formula; system; method; remark; result
tetragonal (P42/nmc) ZrO2 with Al on 3.12% of the cation sites and Cl on 1.56% of the anion sites; stress-free, one quasi-random Zr31AlO63Cl cell; r2SCAN+rVV10; -; "mean Born effective charge of Al 3.07 e; mean Born effective charge of Zr 5.42 e; mean Born effective charge of O -2.70 e; mean Born effective charge of Cl -1.19 e"
P42/nmc-phase Hf0.5Zr0.5O2 with 6.25% Al and 3.12% Ti cation substitution, compensated by vacancies on 1.56% of the O sites; stress-free, one quasi-random Zr15Hf14Al2TiO63 cell; r2SCAN+rVV10; the tetragonal cell is distorted, and is tetragonal only on average; "mean Born effective charge of Al 3.12 e; mean Born effective charge of Hf 5.22 e; mean Born effective charge of Zr 5.31 e; mean Born effective charge of Ti 5.27 e; mean Born effective charge of O -2.61 e"
Al+P co-substituted HfO2 with the tetragonal P42/nmc structure (cation-site fractions: 9.38% Al, 9.38% P); stress-free, one quasi-random Hf26Al3P3O64 cell; r2SCAN+rVV10; "the tetragonal cell is distorted, and is tetragonal only on average; the cell is held, and may deform if free"; "mean Born effective charge of Al 3.25 e; mean Born effective charge of Hf 5.14 e; mean Born effective charge of P 4.03 e; mean Born effective charge of O -2.43 e"